First-principles data

B$_{4}$PAs$_{2}$Sb in #160 by PBEsol => CBM effective mass 0.32 m0
YIn3N4 in Pm-3m by PET-OMAD-S (machine-learned potential) => G$_{Hill}$ 100.2 GPa, E$_{VRH}$ 248.3 GPa, elastic stiffness coefficient c$_{11}$ 277.9 GPa, elastic stiffness coefficient c$_{12}$ 98.98 GPa, elastic stiffness coefficient c$_{44}$ 108.1 GPa, Hill-averaged Poisson ratio 0.239
Al$_{4}$SbP$_{3}$ in #215 by GFN1-xTB (tight binding) => G$_{Hill}$ 31.15 GPa, E$_{VRH}$ 81.74 GPa, elastic stiffness coefficient c$_{11}$ 100.5 GPa, elastic stiffness coefficient c$_{12}$ 58.57 GPa, elastic stiffness coefficient c$_{44}$ 40.63 GPa, Hill-averaged Poisson ratio 0.312
perovskite YGaO3 in Pnma by LDA (remark: doubtful: it includes the strain energy of another functional's geometry) => E$_{f}$ -3.1 eV per atom
LiWO3 in Pm-3m by LDA (remark: doubtful) => D(E) averaged from about 0.2 eV below to about 0.2 eV above E$_{F}$ 0.195 states/eV per atom
Mn$_{3}$Co$_{6}$Ga$_{2}$Si in #139, (001) plane strained biaxially by +1% by PBEsol => volume 11 Å³/atom
Ga$_{2}$AlSbAs$_{2}$ in #44 by PBE => E$_{f}$ -0.3 eV per atom
In$_{4}$Se$_{3}$S in #156 by HSE06@PBE => calculated E$_{gap}$ 1.1 eV
AuGaSeTe in #187 by PBE+D3 => volume 29 Å³/atom
Au$_{3}$Cu$_{3}$Sn$_{5}$Bi in #156, (0001) plane strained biaxially by +2.4% by PBEsol => D(E) averaged from about 0.4 eV below to about 0.4 eV above E$_{F}$ 0.377 states/eV per atom, energy difference ΔE with respect to the unstrained lattice 11.07 meV atom⁻¹, mean biaxial stress (tension positive) 3.566 GPa
Mg$_{3}$PSb in #156 by PET-MAD-S 1.6+D3(BJ) (machine-learned potential) => volume 22 Å³/atom
GaAlN$_{2}$ in #156 by PBE => E$_{f}$ -1.0 eV per atom